Task: estimate the PBE result for NaAgS (Pnma).
Answer: volume 24.3 Å³ per atom

Task: estimate the HSE06@PBE result for InAlO3 (R3m, No. 160).
Answer: theoretical smallest direct gap 4.120 eV